We ran HSE06 on the (001) surface of Zn2ZrGe2 (Cmcm) (9.5 Å film) (remark: doubtful: it includes the strain energy of another functional's geometry) and found that its surface energy is 1.33 J/m^2.

When a (001) slab of cementite-type Cr3C (6.7 Å thick layer) is calculated with MACE-MPA-0 (machine-learned potential), the surface energy is 3.32 J/m^2.

When a (100) slab of Mn3Ga2Al2 (C2/m, #12) (4.0 Å thick layer) is calculated with LDA (remark: doubtful: it includes the strain energy of another functional's geometry), the surface energy is 1.90 J/m^2.

We ran r²SCAN+rVV10 on the (100) surface of CaScSe2 (P4/nmm) (4.0 Å film) and found that its surface energy is 0.93 J/m^2.

When a (010) slab of Sc2FeSi2 (C2/m, #12) (7.9 Å thick layer) is calculated with MACE-MPA-0 (machine-learned potential), the surface energy is 1.91 J/m^2.

When the (010) surface of Al5NP3As (Imm2) (7.5 Å film) is calculated with PET-OMat-S (machine-learned potential), the surface energy is 0.77 J/m^2.

When a (101) slab of Ba4SrZn5 (P4/mmm, #123) (11.6 Å thick layer) is calculated with rev-vdW-DF2 (remark: doubtful: it includes the strain energy of another functional's geometry), the surface energy is 0.70 J/m^2.

We ran r²SCAN+SOC on the (10-11) surface of La4ZnAl2 (R-3m) (13.4 Å film) and found that its surface energy is 0.95 J/m^2.